ordered Hf0.75Ti0.25C (C2/m), neutral Hf vacancy (site 1 of 2), pure-element reservoirs, 32-atom supercell by DFT-PBEsol => formation energy 9.59 eV
Mg4Ca2AsN3 (Cm), neutral interstitial Li atom, pure-element reservoirs, 50-atom supercell by DFT-r2SCAN (remark: doubtful: it includes the strain energy of another functional's geometry) => formation energy 0.82 eV
monoclinic LaTaO4 (P21/c), neutral O vacancy (site 3 of 4), 24-atom cell, from the pure elements by DFT-PBE => formation energy 6.31 eV
Sb2Se2Te, neutral Sb vacancy in a sheet, pure-element reservoirs, 35-atom supercell by DFT-PBEsol (remark: doubtful) => formation energy 1.75 eV
Ni4LaNaSi2 (P-6m2), neutral Ni vacancy (site 2 of 2), pure-element reservoirs, 32-atom supercell by DFT (LDA) (remark: doubtful: it includes the strain energy of another functional's geometry) => formation energy 0.84 eV
In4N3P (P-43m), neutral P self-interstitial, pure-element reservoirs, 32-atom supercell by SevenNet-l3i5+D3(BJ) (machine-learned potential) => formation energy 0.97 eV
VCrS4 (P-6m2), neutral antisite Cr on the vanadium sublattice, pure-element reservoirs, 24-atom supercell by SevenNet-l3i5 (machine-learned potential) (remark: doubtful: it includes the strain energy of another functional's geometry) => formation energy 0.53 eV
cubic strontium titanium trioxide (Pm-3m), neutral antisite Ti on the Sr sublattice, pure-element reservoirs, 40-atom supercell by AM05 (remark: doubtful: it includes the strain energy of another functional's geometry) => formation energy 5.25 eV
TiSnPb2O6 (P4mm), neutral antisite Pb on the Sn sublattice, pure-element reservoirs, 40-atom supercell by PET-OMAD-S (machine-learned potential) => formation energy 2.98 eV
CoThSi3 (I4mm), neutral antisite Th on the Co sublattice, pure-element reservoirs, 25-atom supercell by DFT (LDA) (remark: doubtful: it includes the strain energy of another functional's geometry) => formation energy 6.80 eV
TiSiC2 (P63mc), neutral Si-on-C antisite (next to 3 Si and 1 Ti), 32-atom cell, from the pure elements by DFT-r2SCAN (remark: doubtful: it includes the strain energy of another functional's geometry) => formation energy 3.23 eV
TaHfS3Se (P3m1), neutral interstitial H atom, pure-element reservoirs, 24-atom supercell by PBE+D3(BJ) => formation energy 0.33 eV